We ran HSE06 on a random solid solution of Al0.631Ga0.369P (space group F-43m, No. 216) and found that its calculated band gap with spin-orbit coupling is 2.25 eV, its least direct gap at the points calculated is 3.51 eV and its calculated gap bowing is 0.07 eV.